Calculated properties

RPBE gives the (011) surface of LuNiRu (Imma) (slab: large) an E_ads of H2O (RPBE) of -0.77 eV, an E_ads of NH3 (RPBE) of -0.83 eV and a ΔE_H2O* − ΔE_NH3* calculated with RPBE of 0.062 eV.
RPBE predicts that a (20-1) slab of monoclinic MoRu2 (C2/m, #12) (slab: large) has an E_ads of H2O (RPBE) of -0.35 eV, an E_ads of NH3 (RPBE) of -0.66 eV and a ΔE_H2O* − ΔE_NH3* calculated with RPBE of 0.313 eV.
RPBE predicts that a (110) slab of alpha-MnMoO4 has an E_ads of H2O (RPBE) of -0.30 eV, an E_ads of NH3 (RPBE) of -0.51 eV and a ΔE_H2O* − ΔE_NH3* calculated with RPBE of 0.21 eV.
RPBE predicts that the (115) surface of Mn4Ni15Ga (P4/mmm) (slab: large) has an E_ads of H2O (RPBE) of -0.22 eV, an E_ads of NH3 (RPBE) of -0.48 eV and a ΔE_H2O* − ΔE_NH3* calculated with RPBE of 0.253 eV.
RPBE gives the (0001) surface of Gd3Fe2Ni7 (R-3m) (slab: large) an E_ads of H2O (RPBE) of -0.59 eV, an E_ads of NH3 (RPBE) of -0.67 eV and a ΔE_H2O* − ΔE_NH3* calculated with RPBE of 0.078 eV.
RPBE gives a (311) slab of C15 HfW2 (Fd-3m, #227) (slab: large) an E_ads of H2O (RPBE) of -0.76 eV, an E_ads of NH3 (RPBE) of -1.16 eV and a ΔE_H2O* − ΔE_NH3* calculated with RPBE of 0.396 eV.
RPBE gives a (010) slab of orthorhombic Ba2Ta2O7 (Cmcm, #63) an E_ads of H2O (RPBE) of -0.46 eV.
RPBE predicts that the (100) surface of YZr3N4 (Pm-3m) has an E_ads of H2O (RPBE) of -0.44 eV.